Computed values

caoxite (CaC2O4·3H2O) by r²SCAN+rVV10 -> formation energy relative to the convex hull 28 meV atom⁻¹, E_coh 4.71 eV/atom, mass per unit volume 1.96 g/cm^3
MgY5 (No. 12) by r²SCAN -> intraband plasma frequency 1.92 eV, vF,rms 1.76 ×10⁵ m/s, figure of merit ρ0λ 25.6 ×10⁻¹⁶ Ω m², lowest free-carrier plasma energy 1.54 eV, highest plasma frequency ωp in any direction 2.20 eV, ρλ product along the best axis 19.3 ×10⁻¹⁶ Ω m²
Bi2Se3 (No. 11) by r²SCAN+rVV10 -> mean Bader effective charge QB of Bi 1.12 e, mean Bader effective charge QB of Se -0.75 e
Ga2Rh4CrSc (No. 123) by r²SCAN -> shortest Cr–Rh bond length 2.61 angstrom, shortest Rh–Ga bond length 2.61 angstrom, shortest Sc–Rh bond length 2.68 angstrom